Calculated properties

| formula | symmetry | system | method | remark | E$_{surf}$ [J m-2] |
|---|---|---|---|---|---|
| tetragonal ThAsSe | P4/nmm, No. 129 | (001) face | r2SCAN+rVV10 | - | 0.60 |
| hexagonal CaMgSi | P6$_{3}$/mmc, No. 194 | (10$\bar{1}$1) face | DFT-r2SCAN | - | 0.91 |
| Ru | - | (0001) face | DFT-PBE | - | 2.64 |
| monoclinic LaCuC | C2/m, No. 12 | (11$\bar{1}$) face | DFT-r2SCAN | - | 1.00 |
| LaRuGe3 | I4mm | (112) surface | r2SCAN+rVV10 | - | 1.43 |
| rhombohedral Al4C3 | R-3m | (0001) surface | DFT-r2SCAN | - | 1.22 |
| CsCl-type LaMg | - | (211) face | DFT-PBE | - | 0.88 |
| AlB2-type ZrB$_{2}$ | P6/mmm, No. 191 | (10$\bar{1}$2) face | r2SCAN+rVV10 | - | 3.81 |
| RbLaCu2Sb2 | P-3m1 | (0001) surface | DFT-r2SCAN | - | 0.40 |
| monoclinic MgMoO$_{3}$ | C2/m, No. 12 | (110) face | DFT-r2SCAN | - | 0.77 |
| tetragonal WGe$_{2}$ | I4/mmm, No. 139 | (110) face | r2SCAN+rVV10 | - | 2.16 |
| 2H-PbI2 | P-3m1 | (01-12) surface | r2SCAN+rVV10 | - | 0.20 |
| IrPS | P213 | (201) surface | DFT-r2SCAN | - | 2.03 |
| orthorhombic Ca$_{2}$CuNiN$_{2}$ | Pmmm, No. 47 | (011) face, nonmagnetic calculation | DFT-r2SCAN | - | 1.25 |
| cubic BaSrPdBi | F$\bar{4}$3m, No. 216 | (110) face | r2SCAN+rVV10 | - | 0.39 |
| cubic YRe$_{2}$ | Fd$\bar{3}$m, No. 227 | (110) face | DFT-PBE | - | 2.21 |
| hexagonal Mg$_{2}$Ni | - | (0001) face, nonmagnetic calculation | DFT-r2SCAN | - | 1.20 |
| tetragonal Zr$_{2}$AlSb$_{3}$ | P$\bar{4}$m2, No. 115 | (001) face | r2SCAN+rVV10 | - | 0.95 |
| hexagonal La$_{3}$Mg$_{3}$Ni$_{2}$Al | P$\bar{6}$2m, No. 189 | (11$\bar{2}$1) face, nonmagnetic calculation | DFT-r2SCAN | - | 0.91 |
| tetragonal DyIrSi$_{3}$ | I4mm, No. 107 | (101) face | DFT-r2SCAN | - | 1.39 |
| tetragonal ZrVAs | I4/mmm, No. 139 | (112) face | r2SCAN+rVV10 | - | 1.93 |
| PbFCl-type LaSF | - | (211) face | r2SCAN+D4 | - | 0.92 |
| tetragonal AcPd$_{2}$Si$_{2}$ | I4/mmm, No. 139 | (100) face | DFT-r2SCAN | - | 1.25 |
| YO | Fm-3m | (100) surface | r2SCAN+rVV10 | - | 0.98 |
| orthorhombic BeCN$_{2}$ | Cmc2$_{1}$, No. 36 | (110) face | r2SCAN+rVV10 | - | 0.16 |
| LiLa2VO6 | R-3 | (0001) surface | DFT-r2SCAN | - | 0.83 |
| trigonal W$_{10}$ZnC$_{10}$ | P3m1, No. 156 | (0001) face | DFT-r2SCAN | - | 1.09 |
| LiPbF3 | Pm-3m | (100) surface | DFT-r2SCAN | may be polar | 1.33 |
| ZrNbGe | Pnma | (111) surface | DFT-r2SCAN | - | 2.29 |
| monoclinic BiBr$_{3}$ | C2/m, No. 12 | (11$\bar{2}$) face | r2SCAN+D4 | - | 0.17 |
| YPS4 | C2/m | (001) surface | r2SCAN+rVV10 | - | 0.12 |
| Tl2PdSe2 | Cmmm | (010) surface | r2SCAN+rVV10 | - | 0.42 |